## dittmarite-type KMgPO₄·H₂O
DFT-HSE06 results
high-frequency dielectric constant: 2.39
refr. index: 1.55
Δn: 0.029
below-gap reflectance: 0.046
electronic polarizability: 8.23 Å³ per formula unit

## Ba2LaInO5 (Cmc21), electrons
r2SCAN+SOC results
thermopower at 900 K for a doping level of 1e+18 cm⁻³: -533 μV K⁻¹
thermopower at 900 K for a doping level of 1e+19 cm⁻³: -336 μV K⁻¹
thermopower at 900 K for a doping level of 1e+20 cm⁻³: -155 μV K⁻¹